{"formula": "pristine W(110)", "case": "Cl atom (in Cl2MoO; bonded to Mo, and to W of the surface) of the adsorbed product of the step MoO2Cl2 → MoOCl2* + O*, 0.88 nm⁻² coverage", "xc": "r2SCAN on r2SCAN+rVV10 geometries", "remark": "the product may have lower forms", "Bader charge of Cl (ground state) [e]": -0.64, "Bader charge of Cl (with the core hole, counting its charge) [e]": -0.07, "adsorbate's gain of Bader electrons with the core hole (which overstates the charge transfer)": 0.63}
{"formula": "in-layer Cr interstitial defect in free-standing ML 2H-MoTe₂", "xc": "HSE", "remark": "such sites, shapes and spins missed their lab check", "distance from the Cr atom to its nearest neighbour, Mo (charge 0) [Å]": 2.43, "Bader charge of the Cr atom (charge 0) [e]": 0.60, "distance from the Cr atom to its nearest neighbour, Mo (charge -1) [Å]": 2.43, "Bader charge of the Cr atom (charge -1) [e]": 0.59, "distance from the Cr atom to its nearest neighbour, Te (charge -2) [Å]": 2.61, "Bader charge of the Cr atom (charge -2) [e]": 0.78}
{"formula": "adsorbed layer of P atoms on Pt(111)", "case": "periodic surface cell of 1.29 square nanometres", "xc": "rev-vdW-DF2", "work function (0.8 per nm²) [eV]": 5.81, "mean Bader charge per adsorbate (0.8 per nm²) [e]": 0.45, "work function (2.3 per nm²) [eV]": 5.53, "mean Bader charge per adsorbate (2.3 per nm²) [e]": 0.45, "work function (4.7 per nm²) [eV]": 5.24, "mean Bader charge per adsorbate (4.7 per nm²) [e]": 0.43}
{"formula": "layered hexagonal (held flat) GaN with Zn on 25% of the cation sites and Si on 25% of the cation sites", "case": "stress-free, one quasi-random Ga24Zn12Si12N48 cell", "xc": "r2SCAN+rVV10", "remark": "not checked against measurements", "energy relative to the wurtzite phase [meV per formula unit]": 495.4}
{"formula": "Mo(110)-(2×1) with 0.5 ML of O in threefold hollow sites", "case": "Si atom (in H6NSi3; bonded to 2 H and N, and to O of the surface; one of 2 alike) of reacted trisilylamine (split into H6NSi3 (on Mo and O) and 3 × H (on Mo)), 0.89 nm⁻² coverage", "xc": "r2SCAN ΔSCF on r2SCAN+rVV10 geometries", "remark": "not checked against measurements; other products may be lower", "core-level Si 2p3/2 binding-energy shift (relative to Si bonded to 3 H and N in gaseous SiH3(NSi2H6), after adding the adsorbate-free surface's work function) [eV]": -0.43, "initial-state part of the Si 2p3/2 shift (relative to Si bonded to 3 H and N in gaseous SiH3(NSi2H6), after adding the adsorbate-free surface's work function) [eV]": 1.54, "final-state (screening) part of the Si 2p3/2 shift (relative to Si bonded to 3 H and N in gaseous SiH3(NSi2H6), after adding the adsorbate-free surface's work function) [eV]": -1.97}
{"formula": "the gas-phase reaction Ti(NMe2)3(OPh) → Ti(NMe2)3 + OPh", "xc": "PBE0-D3(BJ)", "Ti-O distance to the leaving ligand in the reactant [Å]": 1.852, "total Wiberg-Mayer bond order to the leaving ligand": 0.76, "relaxed force constant of the bond that breaks [N/m]": 272, "Bader charge on the leaving ligand in the reactant [e]": -0.68, "electronic dissociation energy to unrelaxed fragments [kJ/mol]": 432}
{"formula": "overlayer of CH on the N-terminated (101̄1) surface of ε-TaN", "case": "periodic surface cell of 1.12 square nanometres", "xc": "rev-vdW-DF2", "remark": "not checked against measurements; the surface itself rearranges", "mean formation energy per adsorbate (11.6 per nm², against CH4(g) and H2(g)) [eV]": 1.88}
{"formula": "product complex (PC) for the silylation WOF₄(g) + Si₂H₆(g) → WO(SiH₃)F₃(g) + SiH₃F(g)", "case": "2S+1 = 1", "xc": "ωB97X-D3(BJ)", "entropy at 298 K and 1 bar relative to the separated reactants [J/(mol K)]": -130.5, "total Hirshfeld charge on the first reactant's atoms [e]": -0.20}
{"formula": "amorphous SiO₂ surface with an OH density of 4.1 nm⁻²", "case": "reaction O-H* + HfCp(NMe2)3 → O-Hf(C5H5)(NMe2)2* + HNMe2 (HfCp(NMe2)3 = (cyclopentadienyl)tris(dimethylamido)hafnium) at a full inhibitor layer of pivalic acid (bound by tBuCOOH + OH* → C5H9O2* + H2O; 2.8 per nm²), 1.45 nm² periodic slab model", "xc": "ωB97M-V//r2SCAN+rVV10", "remark": "not checked against measurements; a spectator ligand has slipped on or left its metal; one patch of a glass that a learned potential made; the slab has a lower form", "transition-state energy (relative to the separated reactants) [eV]": 0.24, "activation barrier (from the adsorbed state) [eV]": 1.31, "shift of the transition-state energy by the inhibitor (inhibited less uninhibited surface, each at its best site) [eV]": 1.95, "reaction energy (from the separated reactants to the adsorbed products) [eV]": -0.14, "reaction energy (from the separated reactants to the separated products) [eV]": -0.22}
{"formula": "Si", "case": "Ta interstitial defect, charge +1, spin 1, about C3v symmetry, nucleus: Si with 4 Si at 2.33 to 2.36 Å, 4.82 Å from the atom with the most spin, mean of 3 alike", "xc": "PBEsol on HSE06 geometries", "remark": "the ground state is unsure; sensitive to the k-mesh", "net spin on the atom (in its Voronoi cell) [electrons]": 0.023}
{"formula": "otherwise hydrogen-terminated Si(001)-2×1 surface", "case": "reaction SnH3* + H* → SnH2* + H2(g) (elimination from an adsorbed fragment; the group's H leaves with the other site's H) at the two atoms of one dimer (Ge-SnH3 and Ge-H), computational cell spanning 2.36 nm^2", "xc": "r2SCAN+rVV10", "remark": "its k-points omit Γ, so the gap may be too wide; the path's product lies well above the lowest", "highest occupied level of the slab (after the step, with any gaseous product gone, relative to vacuum) [eV]": -5.01, "lowest unoccupied level of the slab (after the step, with any gaseous product gone, relative to vacuum) [eV]": -4.28}
{"formula": "one Cu atom filling a single Si vacancy 1.6 Å beneath the Ni/Si-terminated (010) facet of NiSi", "case": "cell edges b₀ < a₀ < c₀", "xc": "rev-vdW-DF2", "height of Cu above the clean surface's top atoms [Å]": -1.54, "displacement of Cu from the lattice site [Å]": 0.32, "distance from Cu to the nearest Si [Å]": 2.35, "distance from Cu to the nearest Ni [Å]": 2.37, "Bader charge of Cu [e]": -0.01, "largest displacement of a host atom [Å]": 0.65}
{"formula": "AlN", "sg": "No. 186", "case": "B4 structure, biaxial tension with ε_xx = ε_yy and σ_zz = 0, z ⊥ (101̄0)", "xc": "r²SCAN", "mean in-plane true stress (at 12% biaxial strain) [GPa]": 36.6, "mean in-plane true stress (at 14% biaxial strain) [GPa]": 39.3, "mean in-plane true stress (at 16% biaxial strain) [GPa]": 40.6, "mean in-plane true stress (at 18% biaxial strain) [GPa]": 40.6, "mean in-plane true stress (at 20% biaxial strain) [GPa]": 36.5}
{"formula": "gas-phase reaction Co(tmeda)Cl2 → Co(tmeda)Cl + Cl", "case": "tmeda: tetramethylethylenediamine", "xc": "RPBE//PBE0-D3(BJ)", "remark": "not checked against measurements", "reaction enthalpy at 298 K [kJ/mol]": 354.0}
{"formula": "Ni", "sg": "No. 225", "xc": "GGA-PBEsol", "lattice constant a [Å]": 3.465, "lab value": "a = 3.524 Å (fcc, 298 K)"}
{"formula": "surface reaction Mo(NH)Br₄(ads) → MoBr₄(ads) + NH(ads) on Mo/N-terminated β-Mo₂N(001)", "xc": "harmonic transition-state theory on r2SCAN+rVV10//rev-vdW-DF2", "remark": "the same calculation in rev-vdW-DF2 missed its lab check on barriers; further bonds break past the saddle", "log10 of the forward rate constant in s⁻¹ (200 °C)": 3.2, "log10 of the forward rate constant in s⁻¹ (300 °C)": 5.1, "log10 of the forward rate constant in s⁻¹ (400 °C)": 6.4}
{"formula": "amorphous mixed oxide of indium, gallium and zinc in the atomic proportions 4:2:3", "case": "O atom (bonded to 3 In and 1 Ga; 2.76 Å from the defect) at an O vacancy holding one H (charge -1; as H on metal; the missing O was bonded to 3 In and 1 Zn; nearest metals In at 1.9 Å, In at 2.2 Å, In at 2.2 Å, In at 2.4 Å and Zn at 2.9 Å)", "xc": "HSE06 on r2SCAN geometries", "remark": "such values missed their lab check; a learned potential made the glass; it may ionize in a larger cell; metals trap two of the electrons, and in HSE06 such forms are almost never as stable as charge +1", "quadrupole coupling C_Q of ¹⁷O [MHz]": 2.15}
{"formula": "pair of neutral Al and K atoms in vacuum", "case": "lowest-energy electronic solution found, classical scattering integral over the repulsive part of the pair potential, energy as E_CM", "xc": "scalar-relativistic Hartree-Fock", "remark": "not checked against measurements", "momentum-transfer cross section (at 100 eV) [Å²]": 3.43, "momentum-transfer cross section (at 300 eV) [Å²]": 1.74, "momentum-transfer cross section (at 1000 eV) [Å²]": 0.753, "momentum-transfer cross section (at 3000 eV) [Å²]": 0.317}
{"formula": "bixbyite In₂O₃", "case": "Mo-on-In substitution, 6-fold O-coordinated In site, mean distance 2.19 Å, total magnetic moment 0 μB for q = +3 and 1 μB for q = +2", "xc": "r²SCAN", "remark": "the host also self-traps holes; such energies were too low in their lab check", "vertical emission energy if radiative (hole capture at charge +2) [eV]": 0.31}
{"formula": "indium segregated at the Mo(001)∥TiN(001) coincidence interface", "case": "preferred site, area per solute 0.79 nm², surface cell ratio 8:9, relative rotation 45°, residual TiN strain -0.7% / -0.7%", "xc": "r²SCAN", "remark": "an idealized interface, with no sites tried inside the TiN", "shortest In-Mo distance from the solute [Å]": 2.76, "shortest In-Ti distance from the solute [Å]": 2.76, "shortest In-N distance from the solute [Å]": 3.34, "Bader charge of the In solute [e]": -0.39, "Hirshfeld magnetic moment of the In solute [μB]": 0.00, "Voronoi volume of the In solute [Å³]": 17.3}
{"formula": "vacuum-separated Hf₀.₅Zr₀.₅O₂ (112) slab containing 8 cation planes and constructed from the tetragonal structure (space group P42/nmc)", "case": "indexed using lattice parameters 3.6, 3.6 and 5.2 Å, alternating planes of hafnium and zirconium, uptake of 1 HF per 37 Å² cell on each face", "xc": "r2SCAN+rVV10", "remark": "not checked against measurements; it may have no barrier to the lower form; sensitive to the arrangement of H; only metastable", "effective coordination number in cation layer 7 (counted from the face with the higher vacuum level)": 6.1, "effective coordination number in cation layer 8 (counted from the face with the higher vacuum level)": 5.6}
{"formula": "peroxide defect (q = +2) formed by hole self-trapping in amorphous In-Ga oxide with In:Ga = 1:2", "case": "within a few Å of a VBM O site (initial bond lengths: O–Ga 1.80 Å, O–In 2.13 and 2.20 Å), E_F = E_CBM, vs. defect-free film", "xc": "r²SCAN", "remark": "a learned potential made the glass; not checked against measurements, and a related check on crystals missed; one site in one model", "formation energy (charge +2) [eV]": 2.96}
{"formula": "pair of neutral B and Ar atoms in vacuum", "case": "lowest state found, E_int/V_nn, with V_nn the nuclear repulsion energy", "xc": "scalar-relativistic r2SCAN", "remark": "not checked against measurements", "screening function (0.7 Å apart)": 0.0617, "screening function (0.8 Å apart)": 0.0454, "screening function (0.9 Å apart)": 0.0321, "screening function (1 Å apart)": 0.0223, "screening function (1.1 Å apart)": 0.0155, "screening function (1.2 Å apart)": 0.0109}
{"formula": "bare Cu(111)", "case": "ordered monolayer of the alkyne C12H5F17 (R-C≡CH → RCC* + ½ H2, R = 1H,1H,2H,2H-perfluorodecyl), 2.6 molecules per nm², 1 per cell", "xc": "BEEF-vdW on rev-vdW-DF2 geometries", "remark": "not checked against measurements", "reaction energy per molecule (from the uncoated surface and the gas, negative if favourable) [eV]": -1.05, "work function of the uncoated surface [eV]": 4.99}
{"formula": "gas-phase reaction AlHMe2 + HF → AlMe2F + H2", "xc": "CCSD(T)//ωB97M-V", "remark": "not checked against measurements; the reactants first form a complex; the barrier from the reactants' complex may be much higher", "activation enthalpy at 298 K (one step, from separated reactants) [kJ/mol]": -34.0}
{"formula": "SnI⁻ + H dissociation channel of electron attachment to an isolated SnHI molecule", "xc": "r2SCAN-D4//ωB97X-D3(BJ)", "remark": "not checked against measurements", "thermochemical threshold energy at 0 K [eV]": 0.83}
{"formula": "amorphous InGaZnO₄ generated with a cooling rate of 3 K/ps", "case": "Zn atom (bonded to 4 O; 3.24 Å from the defect) at an O vacancy holding one H (charge -1; as H on metal; the missing O was bonded to 2 In and 1 Ga; nearest metals Ga at 1.5 Å, In at 1.8 Å, In at 2.3 Å, Zn at 3.1 Å and Zn at 3.2 Å)", "xc": "r²SCAN", "remark": "not checked against measurements; a learned potential made the glass; it may ionize in a larger cell; metals trap two of the electrons, and in HSE06 such forms are almost never as stable as charge +1; without the cell's charged background, about 0.2 eV higher per unit of positive charge; with the core hole its sign may differ", "initial-state Zn 1s binding-energy shift (relative to its element's mean in the defect-free film) [eV]": 0.10, "initial-state Zn 1s binding-energy shift (relative to the same atom without the defect) [eV]": -0.14}
{"formula": "interstitial N at the tetragonal MoSi₂(110)/Si-terminated 3C-SiC(111) coincidence interface", "case": "A = 0.71 nm² per solute, coincidence lattice of 4:9 surface meshes, azimuthal rotation 0.1°, SiC strained by -2% and -2.3%", "xc": "r²SCAN", "remark": "this method missed its lab check; an idealized interface, with no sites tried inside the SiC; includes a transfer of charge that parted faces wouldn't have", "Rice-Wang change in the work of separation per solute atom (negative if embrittling) (solute on the SiC fracture surface) [eV]": 0.32, "change in the work of separation per area (solute on the SiC fracture surface) [J/m²]": 0.07}
{"formula": "amorphous In-Ga-Zn oxide (In:Ga:Zn = 2:1:1)", "case": "Ga atom (bonded to 4 O at 1.80 to 1.90 Å), defect-free, quenched sample 5", "xc": "HSE06 on r2SCAN geometries", "remark": "such values missed their lab check; a learned potential made the glass", "quadrupole coupling C_Q of ⁷¹Ga [MHz]": 26.0}
{"formula": "a-Si₃N₄ with an areal density of 4.3 per nm² for NH₂ and 4.3 per nm² for NH", "case": "reaction [C2H3O2]* + Ru(cymene)(chd) → [C2H3O2]Ru(cymene)* + chd (Ru(cymene)(chd) = (1,3-cyclohexadiene)(p-cymene)ruthenium) at a full inhibitor layer of acetic acid (bound by AcOH + NH2* → C2H3O2* + NH3; 4.3 per nm²), 1.16 nm² periodic slab model", "xc": "optB88-vdW//r2SCAN+rVV10", "remark": "not checked against measurements; from a constrained structure, not a true saddle; its edge-sharing tetrahedra may be unusually reactive; one patch of a glass that a learned potential made; the slab has a lower form; the true top may be higher", "transition-state energy (relative to the separated reactants) [eV]": 2.14, "activation barrier (from the adsorbed state) [eV]": 3.37}
{"formula": "aqueous cleavage of the Si-C bond of Si(OH)3-C≡CH (a cluster model of a low-k film, as made or after a plasma) by F⁻", "case": "3 added explicit waters, c(etchant) = 1 mol/L, along the associative path", "xc": "PBE0-D3(BJ)/SMD//B3LYP-D4", "remark": "this method missed its lab check; B3LYP-D4 and ωB97M-V disagree, so the saddle may be misplaced", "Gibbs energy barrier at 25 °C (largest rise from the reactants or any minimum reached first) [kJ/mol]": 53.3, "log10 of the Eyring rate per bond in s⁻¹ (25 °C, 1 mol/L of etchant)": 3.5}
{"formula": "zinc blende Al0.67Sc0.33N with Be on 6.25% of the cation sites and compensating vacancies on 2.08% of the N sites", "case": "stress-free, one quasi-random Al29Sc16Be3N47 cell", "xc": "HSE06 on r2SCAN+rVV10 geometries", "remark": "this method missed its lab check", "computed band gap (counting any defect levels) [eV]": 2.40}